compound	symmetry	system	functional	remark	result
Mo(CO)6 on unpassivated GaAs(110)	-	intact molecule, surface coverage 0.74 nm^-2	ωB97M-V//r²SCAN+rVV10	the same calculation in r2SCAN+rVV10 missed its lab check	ΔE_ads (negative means binding) -0.66 eV
amorphous multicomponent oxide with In, Ga and Zn cations in a mole ratio of 2:3:1	-	In atom (bonded to 5 O; 3.59 Å from the defect) at an O vacancy (charge 0; the missing O was bonded to 2 In and 2 Ga; nearest metals In at 1.9 Å, Ga at 1.9 Å, Ga at 2.4 Å, In at 2.4 Å and In at 3.6 Å)	LAK on r²SCAN geometries	such values missed their lab check, which had only other elements; a learned potential made the glass	¹¹⁵In nuclear quadrupole coupling constant (C_Q) 285 MHz
WC	P-6m2	Br migration by the interstitial mechanism, at rest Br takes a site of C and pushes that atom out, in the fastest direction, within the (001) plane, under 1 bar each of HBr and H2, as if the solution stayed dilute and no compound formed	r²SCAN + harmonic transition-state theory	not checked against measurements; the small cell strains the interstitial, raising its energy; the small cell strains the saddle, raising its energy; one saddle of the network is mostly a move of host atoms, with an assumed prefactor; a lower path may have been missed	log10 permeability in atoms/(m·s) at 100 °C -224.3; log10 permeability in atoms/(m·s) at 400 °C -116.9; log10 permeability in atoms/(m·s) at 800 °C -67.0
wurtzite gallium(III) nitride	P63mc, hexagonal	vacancy–S defect pair (V_Ga–S_N), charge -1, spin 1/2, about C1 symmetry, nucleus: Ga with 3 N at 1.92 to 1.94 Å and 1 S at 2.27 Å, 5.27 Å from the atom with the most spin	PBEsol on HSE06 geometries	-	nuclear quadrupole coupling constant (NQCC) of gallium-69 21.5 MHz; Voronoi atomic spin population ρ 0.005 electrons
reaction SiH3CH3* → SiH2CH3* + H* on Si-terminated MnP-type RhSi(011) (axes b < a < c) precovered with 10.1 F per nm²	-	surface cell area 1.58 nm²	RPBE//rev-vdW-DF2	the layer has a lower arrangement that the search missed; the surface itself rearranges; counts from the reactant's rearranged layer; may include a further rebuilding of the surface; the barrier may be too low, as DFT didn't follow the whole path; it binds differently on the clean surface	ΔE_TS relative to the clean surface (gas-phase reference for both) 0.23 eV
one H atom filling a single W vacancy 3.1 Å beneath the Si-terminated (112) facet of tetragonal-phase WSi2	-	side-of-vacancy site for H, vacancy formation energy included	r²SCAN+rVV10 on rescaled rev-vdW-DF2 geometries	the same calculation in rev-vdW-DF2 missed its lab check on pure metals	E_f(H_W) with μ_H = ½ E(H2, g) and μ_W from bulk W 3.02 eV; E_segr from a like site at 5.1 Å depth to this site (negative if exothermic) -0.56 eV
α-cristobalite SiO2(101) surface with a single-silanol density of 4.9 nm⁻²	-	reaction O-H* + O-ZrCl3* → (O)2ZrCl2* + HCl (later ligand exchange; following O-H* + ZrCl4 → O-ZrCl3* + HCl; the grafted Zr is bonded to one O and one OH of the surface), 1.63 nm² surface cell	ωB97M-V//r²SCAN+rVV10 with a CCSD(T) cluster correction	not checked against measurements	reaction energy ΔE_r to the isolated products 0.72 eV; reaction energy, final state = products on the surface before desorption 0.51 eV; E_des (product) 0.20 eV
niobium disilicide (NbSi2)	P6222, hexagonal	W impurity, chemical-potential range limited by precipitation of the pure elements or by vacancies forming spontaneously, without other compounds as competing phases	RPBE on r²SCAN geometries	the same calculation in r2SCAN missed its lab check	Nb-rich equilibrium activation enthalpy of diffusion via V_Nb, with its most stable site as the zero of energy 8.52 eV; Q (V_Nb mechanism, equilibrium, Si-rich, from the most stable site) 6.94 eV